Calculated properties

1. hexagonal gallium nitride, defect pair of a P atom occupying a N lattice site and a P atom occupying a N lattice site, charge +1, spin 1/2, about Cs symmetry, nucleus: Ga with 3 N at 1.92 to 1.93 Å and 1 P at 2.23 Å, 2.23 Å from the atom with the most spin, mean of 2 alike: PBEsol on HSE06 geometries (remark: this charge is never the stable one; the isotropic part lacks core polarization) ⁶⁹Ga isotropic hyperfine coupling -20.6 MHz, axial hyperfine coupling constant b of ⁶⁹Ga (with A∥ = a + 2b) -1.13 MHz